DFT results

compound  space group  case  functional  net spin on the atom (in its Voronoi cell) [electrons]
Si  -  Alᵢ center, charge +2, spin 1/2, about Td symmetry, nucleus: Si with 4 Si at 2.35 to 2.36 Å, 8.18 Å from the atom with the most spin, mean of 12 alike  DD-PBE0 on HSE06 geometries  0.003
4H-SiC  -  Zn_Si center, 4H polytype, charge 0, spin 1, on the hexagonal site of Si, about Cs symmetry, nucleus: Si with 4 C at 1.85 to 1.89 Å, 1.85 Å from the atom with the most spin, mean of 2 alike  PBEsol on HSE06 geometries  0.009
alpha-quartz SiO₂  P3₂21, No. 154  Al_Si–N_O center, charge 0, spin 1, about C1 symmetry, nucleus: Si with 3 O at 1.59 Å and 1 N at 1.77 Å, 1.77 Å from the atom with the most spin  PBEsol on HSE06 geometries  0.010
monoclinic HfO₂  -  Tiᵢ center, charge +3, spin 1/2, about C1 symmetry, nucleus: Hf with 7 O at 2.02 to 2.28 Å, 3.44 Å from the atom with the most spin  r²SCAN on HSE06 geometries  0.003